Calculated properties

rutile MgF₂(110) (9.8 Å thick film) was studied in DFT-PBE, where its ionization potential (IP) equals 8.75 eV. Within DFT-PBEsol, monoclinic Cs₂HfS₃(010) in P2₁/m (7.7 Å thick film) is found to have an ionization potential (IP) of 4.37 eV.